{"compound": "Cr3VO6", "space_group": "P-1", "method": "r²SCAN+U", "volume per atom [Å^3/atom]": 9.8}
{"compound": "Mn2FeZnC", "space_group": "P4/mmm", "method": "r2SCAN", "density [g/cm³]": 6.76, "cohesive energy [eV/atom]": 4.09, "DOS at the Fermi level [per eV per atom]": 0.355}